{"compound": "aqueous reaction of OH⁻ and N(CH₃)₄⁺ with Si(NH₂)(OH)₂-N(SiH₃)₂ (a model cluster for Si3N4) that breaks the Si–N bond", "system": "microsolvated by 3 additional H2O, c(preassociated etchant) = 1 mol/L, associative path", "method": "r2SCAN-D4/SMD//B3LYP-D4", "remark": "this method missed its lab check", "Gibbs free energy of TS4 (Si–N cleavage and H transfer) relative to the separated reactants at 25 °C [kJ mol⁻¹]": 33.0, "Gibbs energy ΔG of the post-reactive complex relative to the reactants at infinite separation (25 °C) [kJ mol⁻¹]": -40.1}
{"compound": "Si-O hydrolysis aided by F⁻ (aqueous, SiO₂ modeled as the cluster SiF₃-OSi(OH)₃)", "system": "1 M etchant, 3 more waters treated explicitly, associative channel", "method": "PBE0-D3(BJ)/SMD//B3LYP-D4", "remark": "this method missed its lab check; in ωB97M-V/SMD it lies below a neighboring minimum, so is no barrier from that side", "ΔG(TS4) vs. separated reactants (Si–O cleavage, 25 °C) [kJ mol⁻¹]": 11.8}
{"compound": "Si-Si bond scission of SiF₃-SiF₃ by water in aqueous solution (silicon cluster model)", "system": "extra explicit H2O: 3, medium: pure water, mechanism: associative", "method": "LC-ωPBE-D3(BJ)/SMD//B3LYP-D4", "remark": "this method missed its lab check; in ωB97M-V/SMD it lies below a neighboring minimum, so is no barrier from that side", "Gibbs free energy of the fourth transition state (H transfer) relative to the separated reactants at 25 °C [kJ mol⁻¹]": 11.4}
{"compound": "Si-Si bond cleavage in SiH₂(NH₂)-SiH₃ by HF in aqueous solution (Si-rich SiN_x cluster model)", "system": "1 M etchant, 3 more waters treated explicitly, associative channel", "method": "PBE0-D3(BJ)/SMD//B3LYP-D4", "remark": "this method missed its lab check; in ωB97M-V/SMD it lies below a neighboring minimum, so is no barrier from that side", "ΔG(isolated reactants → TS4 with 2 H transfers) at 25 °C [kJ mol⁻¹]": 26.4}
{"compound": "Al–P bond cleavage in AlCl₂(H₂O)-PH₂ (a cluster model of AlP) by H₃PO₄ in aqueous solution", "system": "3 extra explicit H2O, [etchant] = 1 M, incoming ligand coordinates to the metal first", "method": "ωB97M-V/C-PCM//B3LYP-D4", "remark": "this method missed its lab check; no saddle was found, so a constrained structure stands in for it; in ωB97M-V/SMD it lies below a neighboring minimum, so is no barrier from that side; includes the metal's uptake of water; the metal may hold too few waters", "ΔG(TS4) vs. separated reactants (Al–P cleavage, 25 °C) [kJ mol⁻¹]": -118.2}
{"compound": "cleavage of the Zr–O bond by H₂O₂ (O–O bond retained) in water for the Zr(OH)₂F-OZr(OH)₃ cluster model of ZrO₂", "system": "3 extra explicit H2O, [etchant] = 1 M, incoming ligand coordinates to the metal first", "method": "PBE0-D3(BJ)/SMD//B3LYP-D4", "remark": "this method missed its lab check; includes the metal's uptake of water; the metal may hold too few waters; forms with a further bridge, which can be much lower, were left out", "ΔG(isolated reactants → TS4 with 2 H transfers) at 25 °C [kJ mol⁻¹]": -49.1, "Gibbs energy of I4 with respect to the separated reactants at 25 °C, intact-bond species with a new non-water group on the metal [kJ mol⁻¹]": -86.4, "ΔG(TS5, Zr-O breaking) at 25 °C relative to separated reactants [kJ mol⁻¹]": -39.9, "Gibbs energy ΔG of the post-reactive complex relative to the reactants at infinite separation (25 °C) [kJ mol⁻¹]": -62.6}
{"compound": "breaking of the silicon–nitrogen bond of Si(CH₃)(NH₂)₂-NHSiH₃, a cluster mimicking SiCN, by the F⁻ anion with the NH₄⁺ cation in water", "system": "microsolvated by 3 additional H2O, c(preassociated etchant) = 1 mol/L, associative path", "method": "ωB97M-V/C-PCM//B3LYP-D4", "remark": "this method missed its lab check", "ΔG(TS4) vs. separated reactants (Si–N cleavage, 25 °C) [kJ mol⁻¹]": 35.0, "Gibbs energy ΔG of the post-reactive complex relative to the reactants at infinite separation (25 °C) [kJ mol⁻¹]": -29.4}
{"compound": "Si–N bond cleavage in the silicon nitride cluster model Si(NH₂)F₂-NHSiH₃ by F⁻ with NH₄⁺ in aqueous solution", "system": "microsolvated by 3 additional H2O, c(preassociated etchant) = 1 mol/L, associative path", "method": "r2SCAN-D4/SMD//B3LYP-D4", "remark": "this method missed its lab check", "Gibbs free energy of the fourth transition state (H transfer) relative to the separated reactants at 25 °C [kJ mol⁻¹]": -38.0, "ΔG for forming the fourth intermediate, an adduct, from the isolated reactants at 25 °C [kJ mol⁻¹]": -52.0, "ΔG(TS5, Si-N breaking) at 25 °C relative to separated reactants [kJ mol⁻¹]": -25.7, "Gibbs energy ΔG of the post-reactive complex relative to the reactants at infinite separation (25 °C) [kJ mol⁻¹]": -67.2}
{"compound": "reaction of Zr(OH)₃-NHZr(OH)₃ (a model cluster for the oxidized zirconium nitride surface) with H₂O₂ in water that breaks the Zr–N bond without O–O cleavage", "system": "3 extra explicit H2O, [etchant] = 1 M, incoming ligand coordinates to the metal first", "method": "r2SCAN-D4/SMD//B3LYP-D4", "remark": "this method missed its lab check; includes the metal's uptake of water; the metal may hold too few waters; forms with a further bridge, which can be much lower, were left out", "Gibbs free energy of TS4 (Zr–N cleavage and H transfer) relative to the separated reactants at 25 °C [kJ mol⁻¹]": -123.3}
{"compound": "acid hydrolysis of the Ge–N bond by aqueous H₃O⁺ in the GeF₃-NH₂ cluster model of an oxidized germanium nitride surface", "system": "1 M etchant, 3 more waters treated explicitly, associative channel", "method": "ωB97M-V/C-PCM//B3LYP-D4", "remark": "this method missed its lab check", "TS4 free energy relative to the separate reactants at 25 °C (Ge-N breaks, 2 H transfers) [kJ mol⁻¹]": 43.8, "Gibbs energy ΔG of the post-reactive complex relative to the reactants at infinite separation (25 °C) [kJ mol⁻¹]": -67.4}
{"compound": "Si–N bond cleavage in SiF₃-N(CH₃)₂ (a cluster model of SiCN) by HF in aqueous solution", "system": "1 M etchant, 3 more waters treated explicitly, associative channel", "method": "r2SCAN-D4/SMD//B3LYP-D4", "remark": "this method missed its lab check; no saddle was found, so a constrained structure stands in for it", "ΔG(TS4) vs. separated reactants (Si–N cleavage, 25 °C) [kJ mol⁻¹]": -30.6}
{"compound": "Si–N bond scission in aqueous SiF₃-NHCH₃, a molecular model of SiCN, by H2O with the aid of H₃PO₄", "system": "1 M etchant, 3 more waters treated explicitly, associative channel", "method": "r2SCAN-D4/SMD//B3LYP-D4", "remark": "this method missed its lab check", "Gibbs free energy of TS4 (Si–O cleavage and H transfer) relative to the separated reactants at 25 °C [kJ mol⁻¹]": -19.7, "ΔG for forming the fourth intermediate, an adduct, from the isolated reactants at 25 °C [kJ mol⁻¹]": -57.7, "ΔG(TS5, Si-N breaking) at 25 °C relative to separated reactants [kJ mol⁻¹]": -13.7, "Gibbs energy ΔG of the post-reactive complex relative to the reactants at infinite separation (25 °C) [kJ mol⁻¹]": -79.5}
{"compound": "cleavage of the Si–O bond in the Hf silicate model cluster SiF₃-OHf(OH)₃ by aqueous HF", "system": "1 M etchant, 3 more waters treated explicitly, associative channel", "method": "ωB97M-V/C-PCM//B3LYP-D4", "remark": "this method missed its lab check; in ωB97M-V/SMD it lies below a neighboring minimum, so is no barrier from that side; includes the metal's uptake of water; the metal may hold too few waters; forms with a further bridge, which can be much lower, were left out", "Gibbs free energy of the fourth transition state (H transfer) relative to the separated reactants at 25 °C [kJ mol⁻¹]": -75.6}
{"compound": "aqueous-phase attack of the H₂PO₄⁻ ion that cleaves the Si–N bond of Si(NH₂)₂F-N(SiH₃)₂ (a cluster representing silicon nitride)", "system": "1 M etchant, 3 more waters treated explicitly, associative channel", "method": "ωB97M-V/C-PCM//B3LYP-D4", "remark": "this method missed its lab check; in ωB97M-V/SMD it lies below a neighboring minimum, so is no barrier from that side", "Gibbs free energy of the fourth transition state (H transfer) relative to the separated reactants at 25 °C [kJ mol⁻¹]": -13.6}
{"compound": "cleavage of the Si–N bond of the silicon nitride cluster model Si(NH₂)₂(OH)-NHSiH₃ by H₃PO₄ in aqueous solution", "system": "1 M etchant, 4 more waters treated explicitly, associative channel", "method": "ωB97M-V/C-PCM//B3LYP-D4", "remark": "this method missed its lab check; in ωB97M-V/SMD it lies below a neighboring minimum, so is no barrier from that side", "Gibbs free energy of the fourth transition state (H transfer) relative to the separated reactants at 25 °C [kJ mol⁻¹]": -31.3}
{"compound": "aqueous-phase silicon–nitrogen bond hydrolysis assisted by H₃PO₄ in silicon nitride modeled as the Si(NH₂)₃-NHSiH₃ cluster", "system": "1 M etchant, 3 more waters treated explicitly, associative channel", "method": "ωB97M-V/SMD//B3LYP-D4", "remark": "this method missed its lab check", "Gibbs free energy of the fourth transition state (H transfer) relative to the separated reactants at 25 °C [kJ mol⁻¹]": -27.0, "ΔG(TS5, Si-N breaking) at 25 °C relative to separated reactants [kJ mol⁻¹]": -27.9}
{"compound": "Si-O bond breaking by aqueous F⁻ etchant in the SiF₃-OAl(OH)₂(H₂O) cluster model of Al silicate", "system": "1 M etchant, 3 more waters treated explicitly, associative channel", "method": "r2SCAN-D4/SMD//B3LYP-D4", "remark": "this method missed its lab check; in ωB97M-V/SMD it lies below a neighboring minimum, so is no barrier from that side; includes the metal's uptake of water; the metal may hold too few waters; forms with a further bridge, which can be much lower, were left out", "Gibbs free energy of the fourth transition state (H transfer) relative to the separated reactants at 25 °C [kJ mol⁻¹]": -37.4}
{"compound": "acetic-acid-assisted hydrolysis of the Si-O bond in SiF₃-OSi(OH)₃, a cluster model of SiO₂, in aqueous solution", "system": "1 M etchant, 3 more waters treated explicitly, associative channel", "method": "ωB97M-V/SMD//B3LYP-D4", "remark": "this method missed its lab check", "ΔG(TS4) vs. separated reactants (Si–O cleavage, 25 °C) [kJ mol⁻¹]": 33.8, "Gibbs energy ΔG of the post-reactive complex relative to the reactants at infinite separation (25 °C) [kJ mol⁻¹]": 22.1}
{"compound": "Si-N bond breaking in silicon nitride (modeled by the cluster Si(NH₂)₂(OH)-N(SiH₃)₂) by an aqueous etchant of HF plus H₃PO₄", "system": "microsolvated by 3 additional H2O, c(preassociated etchant) = 1 mol/L, associative path", "method": "ωB97M-V/SMD//B3LYP-D4", "remark": "this method missed its lab check", "ΔG(TS4) vs. separated reactants (Si–O cleavage, 25 °C) [kJ mol⁻¹]": -51.7, "ΔG for forming the fourth intermediate, an adduct, from the isolated reactants at 25 °C [kJ mol⁻¹]": -71.1, "Gibbs energy of the fifth transition state relative to the separated reactants (Si-O forms, 25 °C) [kJ/mol]": -53.4, "G_rel of the 5th intermediate (adduct, T = 25 °C, referenced to separated reactants) [kJ mol⁻¹]": -75.5, "Gibbs energy of the sixth transition state relative to the separated reactants (2 H transfers, 25 °C) [kJ/mol]": -50.5, "ΔG(isolated reactants → adduct IM6) at 25 °C [kJ mol⁻¹]": -75.7}
{"compound": "Si–Si bond rupture in aqueous medium with HF₂⁻ as the etching species (silicon represented by the cluster SiF₃–Si(OH)₃)", "system": "1 M etchant, 3 more waters treated explicitly, associative channel", "method": "r2SCAN-D4/SMD//B3LYP-D4", "remark": "this method missed its lab check", "ΔG(isolated reactants → TS4 with 2 H transfers) at 25 °C [kJ mol⁻¹]": 18.0, "Gibbs energy ΔG of the post-reactive complex relative to the reactants at infinite separation (25 °C) [kJ mol⁻¹]": -187.9}
{"compound": "NH₂O⁻-induced rupture of the Si–H bond of SiF₃-H in aqueous media", "system": "1 M etchant, 3 more waters treated explicitly, associative channel", "method": "r2SCAN-D4/SMD//B3LYP-D4", "remark": "this method missed its lab check", "Gibbs energy of the fourth transition state relative to the separated reactants (Si-H breaks and H transfer, 25 °C) [kJ/mol]": -49.2, "Gibbs energy ΔG of the post-reactive complex relative to the reactants at infinite separation (25 °C) [kJ mol⁻¹]": -154.5}
{"compound": "aqueous cleavage of the Si-Sb bond of SiF3-SbH2 (a cluster model of antimony-doped silicon) by F⁻", "system": "1 M etchant, 3 more waters treated explicitly, associative channel", "method": "PBE0-D3(BJ)/SMD//B3LYP-D4", "remark": "this method missed its lab check", "Gibbs free energy of the fourth transition state (H transfer) relative to the separated reactants at 25 °C [kJ mol⁻¹]": -4.0, "Gibbs energy ΔG of the post-reactive complex relative to the reactants at infinite separation (25 °C) [kJ mol⁻¹]": -84.5}
{"compound": "Si-O bond breaking by F⁻(aq) in SiO₂ modeled as a Si(OSiH₃)F₂-OSiH₃ cluster", "system": "1 M etchant, 2 more waters treated explicitly, associative channel", "method": "ωB97M-V/SMD//B3LYP-D4", "remark": "this method missed its lab check; in ωB97M-V/SMD it lies below a neighboring minimum, so is no barrier from that side", "ΔG(TS4) vs. separated reactants (Si–O cleavage, 25 °C) [kJ mol⁻¹]": 19.1}
{"compound": "aqueous-phase reaction of H₂O₂ with the aluminum silicate model cluster Al(OH)₂(H₂O)–OSi(OH)₃ that breaks the Al–O bond but preserves the O–O bond", "system": "3 extra explicit H2O, [etchant] = 1 M, incoming ligand coordinates to the metal first", "method": "ωB97M-V/SMD//B3LYP-D4", "remark": "this method missed its lab check; includes the metal's uptake of water; the metal may hold too few waters; forms with a further bridge, which can be much lower, were left out", "ΔG(TS4) vs. separated reactants (Al–O cleavage, 25 °C) [kJ mol⁻¹]": 40.0}
{"compound": "aqueous-phase attack of the H₂F₃⁻ ion that cleaves the Si–N bond of Si(NHSiH₃)F₂-NHSiH₃ (a cluster representing silicon nitride)", "system": "1 M etchant, 3 more waters treated explicitly, associative channel", "method": "LC-ωPBE-D3(BJ)/SMD//B3LYP-D4", "remark": "this method missed its lab check; in ωB97M-V/SMD it lies below a neighboring minimum, so is no barrier from that side", "ΔG(isolated reactants → TS4 with 2 H transfers) at 25 °C [kJ mol⁻¹]": -27.9}
{"compound": "the aqueous cleavage of the Si-N bond of Si(NH2)2-NH in the ring Si(NH2)2NH(SiH2NH)3 (a cluster model of silicon nitride) by water", "system": "3 further explicit waters, in pure water, associative path", "method": "PBE0-D3(BJ)/SMD//B3LYP-D4", "remark": "this method missed its lab check", "ΔG(TS4) vs. separated reactants (Si–N cleavage, 25 °C) [kJ mol⁻¹]": 27.8, "Gibbs energy ΔG of the post-reactive complex relative to the reactants at infinite separation (25 °C) [kJ mol⁻¹]": -35.6}
{"compound": "breaking of the Si-O bond in a cluster model of SiO₂, Si(OSiH₃)F₂-OSiH₃, on reaction with HF₂⁻ in the aqueous phase", "system": "1 M etchant, 2 more waters treated explicitly, associative channel", "method": "r2SCAN-D4/SMD//B3LYP-D4", "remark": "this method missed its lab check", "ΔG(TS4) vs. separated reactants (Si–O cleavage, 25 °C) [kJ mol⁻¹]": 1.9, "Gibbs energy ΔG of the post-reactive complex relative to the reactants at infinite separation (25 °C) [kJ mol⁻¹]": -12.6}
{"compound": "the aqueous cleavage of the Ge-N bond of GeF3-NHGe(OH)3 (a cluster model of the oxidised surface of a nitride of Ge) by F⁻", "system": "3 further explicit waters, etchant at 1 mol/L, associative path", "method": "PBE0-D3(BJ)/SMD//B3LYP-D4", "remark": "this method missed its lab check", "ΔG(TS4) vs. separated reactants (Ge–N cleavage, 25 °C) [kJ mol⁻¹]": -40.4, "Gibbs energy ΔG of the post-reactive complex relative to the reactants at infinite separation (25 °C) [kJ mol⁻¹]": -73.8}